## amorphous Ga2O3, O atom (bonded to 3 Ga; 2.89 Å from the defect) at an O vacancy holding one H (charge +1; as H on metal; the missing O was bonded to 3 Ga; nearest metals Ga at 1.7 Å, Ga at 2.5 Å, Ga at 2.6 Å, Ga at 3.6 Å and Ga at 3.6 Å)
HSE06 on r²SCAN geometries results
remark: such values missed their lab check; a learned potential made the glass; includes a lasting rearrangement of the glass
quadrupole coupling C_Q of ¹⁷O: 6.37 MHz

## amorphous oxide with a metal composition of In:Ga:Zn = 2:2:1, O atom (of a hydroxyl; neighbours Zn at 2.10 Å (which has 5 O), In at 2.23 Å (5 O), Ga at 2.30 Å (4 O); H at 0.970 Å; 0.97 Å from the defect) at interstitial H (charge -1; as a hydroxyl; nearest metals Zn at 2.5 Å, Ga at 2.5 Å, In at 2.7 Å, Ga at 2.8 Å and Ga at 2.8 Å)
DFT-r2SCAN results
remark: such values missed their lab check; a learned potential made the glass; metals trap two of the electrons, and in HSE06 such forms are almost never as stable as charge +1
quadrupole coupling C_Q of ¹⁷O: -5.27 MHz
field-gradient asymmetry η: 0.73

## amorphous InGaZnO4 quenched at 3 K/ps, O atom (bonded to 2 In and 2 Zn at 1.90 to 2.21 Å), pristine structure from quench run 7
r²SCAN with semicore states results
remark: such values missed their lab check; a learned potential made the glass
quadrupole coupling C_Q of ¹⁷O: -2.77 MHz

## amorphous oxide with a metal composition of In:Ga:Zn = 5:1:3, O atom (bonded to 3 In at 2.03 to 2.11 Å), pristine structure from quench run 4
LAK on r²SCAN geometries results
remark: such values missed their lab check; a learned potential made the glass
quadrupole coupling C_Q of ¹⁷O: 5.43 MHz

## amorphous In-Ga-Zn oxide (In:Ga:Zn = 1:3:2), O atom (bonded to 1 In, 2 Ga and 1 Zn at 1.88 to 2.28 Å), defect-free, quenched sample 3
r²SCAN with semicore states results
remark: such values missed their lab check; a learned potential made the glass
quadrupole coupling C_Q of ¹⁷O: 1.97 MHz

## amorphous oxide with a metal composition of In:Ga:Zn = 1:3:6, O atom (bonded to 1 Ga and 2 Zn; 3.90 Å from the defect) at an O vacancy holding one H (charge +1; as H on metal; the missing O was bonded to 2 Ga and 1 Zn; nearest metals Ga at 1.8 Å, Zn at 2.3 Å, Ga at 2.3 Å, Zn at 3.1 Å and Ga at 3.1 Å)
DFT-r2SCAN results
remark: such values missed their lab check; a learned potential made the glass; the sign means little, as η is near 1
quadrupole coupling C_Q of ¹⁷O: -4.47 MHz
field-gradient asymmetry η: 0.95

## amorphous oxide with a metal composition of In:Ga:Zn = 1:1:2, O atom (of a hydroxyl; neighbours In at 2.12 Å (which has 5 O), In at 2.17 Å (5 O); H at 0.981 Å; 0.98 Å from the defect) at interstitial H (charge -1; as a hydroxyl; nearest metals In at 2.5 Å, In at 2.6 Å, In at 2.8 Å, Zn at 2.8 Å and Ga at 3.0 Å)
DFT-r2SCAN results
remark: such values missed their lab check; a learned potential made the glass; metals trap two of the electrons, and in HSE06 such forms are almost never as stable as charge +1; includes a lasting rearrangement of the glass
quadrupole coupling C_Q of ¹⁷O: 6.12 MHz
field-gradient asymmetry η: 0.69

## amorphous oxide with a metal composition of In:Ga:Zn = 4:2:3, O atom (bonded to 1 In, 1 Ga and 2 Zn at 1.91 to 2.33 Å), pristine structure from quench run 4
DFT-r2SCAN results
remark: such values missed their lab check; a learned potential made the glass; the sign means little, as η is near 1
quadrupole coupling C_Q of ¹⁷O: -2.31 MHz
field-gradient asymmetry η: 0.94

## amorphous oxide with a metal composition of In:Ga:Zn = 3:1:2, O atom (bonded to 2 In and 2 Zn; 2.97 Å from the defect) at interstitial H (charge -1; as a hydroxyl; nearest metals Zn at 2.3 Å, Zn at 2.5 Å, In at 2.6 Å, In at 2.6 Å and In at 2.9 Å)
LAK on r²SCAN geometries results
remark: such values missed their lab check; a learned potential made the glass; it may ionize in a larger cell; metals trap two of the electrons, and in HSE06 such forms are almost never as stable as charge +1; the sign means little, as η is near 1
quadrupole coupling C_Q of ¹⁷O: -2.37 MHz

## amorphous oxide with a metal composition of In:Ga:Zn = 2:1:1, O atom (bonded to 3 In and 1 Zn at 2.06 to 2.22 Å), pristine structure from quench run 7
DFT-r2SCAN results
remark: such values missed their lab check; a learned potential made the glass
quadrupole coupling C_Q of ¹⁷O: 2.95 MHz
field-gradient asymmetry η: 0.68

## amorphous InGaO_x (In/Ga = 1/2), O atom (bonded to 2 In and 2 Ga at 2.03 to 2.12 Å), pristine structure from quench run 2
r²SCAN with semicore states results
remark: such values missed their lab check; a learned potential made the glass
quadrupole coupling C_Q of ¹⁷O: -2.35 MHz

## amorphous InGaO_x (In/Ga = 3/1), O atom (bonded to 2 In and 1 Ga; 3.39 Å from the defect) at an O vacancy holding one H (charge -1; as H on metal; the missing O was bonded to 3 In and 1 Ga; nearest metals In at 2.1 Å, Ga at 2.2 Å, In at 2.5 Å, In at 2.7 Å and In at 3.7 Å)
HSE06 on r²SCAN geometries results
remark: such values missed their lab check; a learned potential made the glass; it may ionize in a larger cell; metals trap two of the electrons, and in HSE06 such forms are almost never as stable as charge +1
quadrupole coupling C_Q of ¹⁷O: 5.99 MHz

## amorphous In-Zn oxide (In:Zn = 1:2), O atom (bonded to 2 In and 2 Zn at 1.97 to 2.20 Å) (the higher in coupling of 2 such), defect-free, quenched sample 1
r²SCAN with semicore states results
remark: such values missed their lab check; a learned potential made the glass
quadrupole coupling C_Q of ¹⁷O: 2.01 MHz

## amorphous GaZnO_x (Ga/Zn = 5/1), O atom (bonded to 3 Ga; 3.41 Å from the defect) at interstitial H (charge -1; as H on metal; nearest metals Ga at 1.6 Å, Ga at 2.4 Å, Ga at 2.9 Å, Ga at 3.0 Å and Zn at 3.1 Å)
HSE06 on r²SCAN geometries results
remark: such values missed their lab check; a learned potential made the glass; usually not the lowest form at this charge
quadrupole coupling C_Q of ¹⁷O: 6.57 MHz

## amorphous oxide with a metal composition of In:Ga:Zn = 10:1:1, O atom (bonded to 4 In; 2.77 Å from the defect) at an O vacancy (charge +2; the missing O was bonded to 3 In; nearest metals In at 1.7 Å, In at 2.3 Å, In at 2.4 Å, In at 3.1 Å and In at 3.3 Å)
HSE06 on r²SCAN geometries results
remark: such values missed their lab check; a learned potential made the glass; includes a lasting rearrangement of the glass
quadrupole coupling C_Q of ¹⁷O: -2.64 MHz

## amorphous Ga-Zn oxide (Ga:Zn = 1:2), O atom (bonded to 4 Zn; 3.31 Å from the defect) at an O vacancy holding two H (charge +2; as one H on metal and a hydroxyl; the missing O was bonded to 2 Ga and 1 Zn; nearest metals Ga at 1.8 Å, Ga at 1.9 Å, Zn at 2.3 Å, Zn at 2.7 Å and Zn at 3.6 Å)
HSE06 on r²SCAN geometries results
remark: such values missed their lab check; a learned potential made the glass
quadrupole coupling C_Q of ¹⁷O: 3.82 MHz

## amorphous GaZnO_x (Ga/Zn = 2/1), O atom (neighbours Ga at 1.90 Å (which has 4 O), Ga at 1.94 Å (3 O), Zn at 1.97 Å (4 O), Zn at 2.12 Å (4 O); 2.9 Å from the defect) at interstitial H (charge -1; as H on metal; nearest metals Ga at 1.6 Å, Ga at 1.9 Å, Ga at 2.6 Å, Zn at 2.7 Å and Zn at 3.2 Å)
HSE06 on r²SCAN geometries results
remark: such values missed their lab check; a learned potential made the glass; usually not the lowest form at this charge; the sign means little, as η is near 1
quadrupole coupling C_Q of ¹⁷O: 3.06 MHz
field-gradient asymmetry η: 0.99

## amorphous InZnO_x (In/Zn = 2/1), O atom (bonded to 2 In and 2 Zn; to 2 In and 1 Zn without the defect; 3.75 Å from the defect) at interstitial H (charge -1; as a hydroxyl; nearest metals Zn at 2.6 Å, In at 2.7 Å, In at 2.8 Å, Zn at 2.9 Å and In at 3.1 Å)
LAK on r²SCAN geometries results
remark: such values missed their lab check; a learned potential made the glass; it may ionize in a larger cell; metals trap two of the electrons, and in HSE06 such forms are almost never as stable as charge +1
quadrupole coupling C_Q of ¹⁷O: -1.87 MHz

## amorphous oxide with a metal composition of In:Ga:Zn = 1:2:1, O atom (bonded to 2 In and 1 Ga; 2.89 Å from the defect) at an O vacancy holding one H (charge -1; as H on metal; the missing O was bonded to 2 In and 1 Ga; nearest metals Ga at 1.6 Å, In at 1.9 Å, In at 2.3 Å, In at 3.2 Å and Zn at 3.3 Å)
HSE06 on r²SCAN geometries results
remark: such values missed their lab check; a learned potential made the glass; metals trap two of the electrons, and in HSE06 such forms are almost never as stable as charge +1
quadrupole coupling C_Q of ¹⁷O: 5.68 MHz

## amorphous oxide with a metal composition of In:Ga:Zn = 3:1:1, O atom (bonded to 4 In; 2.72 Å from the defect) at an O vacancy holding one H (charge +1; as H on metal; the missing O was bonded to 2 In, 1 Ga and 1 Zn; nearest metals Ga at 1.9 Å, In at 2.4 Å, In at 2.5 Å, Zn at 2.6 Å and In at 3.4 Å)
LAK on r²SCAN geometries results
remark: such values missed their lab check; a learned potential made the glass
quadrupole coupling C_Q of ¹⁷O: 5.36 MHz

## amorphous InZnO_x (In/Zn = 5/1), O atom (bonded to 4 In; 3.93 Å from the defect) at interstitial H (charge -1; as H on metal; nearest metals In at 1.9 Å, In at 2.0 Å, In at 2.7 Å, In at 2.9 Å and In at 3.4 Å)
HSE06 on r²SCAN geometries results
remark: such values missed their lab check; a learned potential made the glass; usually not the lowest form at this charge; includes a lasting rearrangement of the glass
quadrupole coupling C_Q of ¹⁷O: -3.51 MHz